Computed values

compound, space group, case, method, result
FeI3, R-3c, -, r2SCAN+U, largest altermagnetic splitting 0.24 eV; mean altermagnetic splitting 0.035 eV; lead of the best altermagnetic order over the best other 27.3 meV per magnetic atom
rhombohedral Fe4Pt intermetallic, R-3m, -, PBE, volume 12.8 Å³ per atom
tetragonal NbSSi, P4/nmm, -, r2SCAN+rVV10, computed band gap 0.00 eV
tetragonal Lu2Cr2O7 (lutetium chromium oxide), I4_1/a, "double counting: following, kelvin: 300", PBEsol+DMFT at 300 K, "magnetic ions' share of the states at the poorer edge of the gap by DMFT, taken as 0 if there is no gap or a wide band sets it 0.0 %"
Sc4Co7Ge6, Im-3m, -, r²SCAN, size of the spin polarisation at Fermi level 69 %
monoclinic Sr4Ta2O9 (strontium tantalum oxide), C2/c, -, r²SCAN, volume 14.4 Å³ per atom
trigonal Li4ZnS3 (lithium zinc sulfide), P3m1, -, HSE06, computed band gap 2.62 eV
orthorhombic Re4B3 (rhenium boride), Pnma, -, r²SCAN, net magnetic moment 0.00 μB per atom
tetragonal SrCu2O3 (strontium copper oxide), I4_1/amd, -, r2SCAN+rVV10, net magnetic moment 0.00 μB per atom
cubic CEu6FSn2, Fm-3m, -, r²SCAN, volume 26.7 Å³ per atom
triclinic BaBeSi2Te6, P1, -, r²SCAN, formation energy -0.57 eV per atom
rhombohedral Eu2Co6Be9Si2 (europium cobalt beryllium silicide), R-3m, -, PBE, largest atomic moment 6.45 μB; magnetisation 0.00 T; size of the spin polarisation at Fermi level 0.0 %
orthorhombic ThNiSi2 (thorium nickel silicide), Cmcm, -, BEEF-vdW, density 8.24 g/cm³; states at Fermi level 0.41 per eV per atom
orthorhombic KNbS3 (potassium niobium sulfide), Cmcm, -, r2SCAN+rVV10, density 2.90 g/cm³; energy above competing phases 39 meV/atom; cohesive energy 4.64 eV/atom
monoclinic H5LiO6Te, P2_1, -, r2SCAN+rVV10, net magnetic moment 0.00 μB per atom
FeVSb2O8, Imm2, transition: Curie, "r2SCAN+U fit to orders, Monte Carlo", Curie temperature by the fit to orders 69 K
CsAl(OH)4, P4/n, -, PBE, computed least direct gap 4.72 eV
tetragonal Tb2NiAl6 intermetallic, I4/mmm, -, r²SCAN, shear modulus 60 GPa; Young's modulus 145 GPa
monoclinic Li3InCl6, C2/m, -, PBEsol, computed band gap 3.44 eV
monoclinic Mn9O10 (manganese oxide), P2, transition: Curie, r2SCAN+U linear response, Curie-Weiss temperature by linear response -640 K
cubic KYPdSn intermetallic, F-43m, -, HSE06, computed band gap 0.73 eV
Sc3NiPt2Al3, P-62m, -, r²SCAN, volume 16.8 Å³ per atom
rhombohedral Hf6Rh4Au3Sn7 intermetallic, R3, -, r²SCAN, volume 22.2 Å³ per atom
β-triberyllium dinitride, -, -, r²SCAN, shear modulus 189.1 GPa; Young's modulus 442 GPa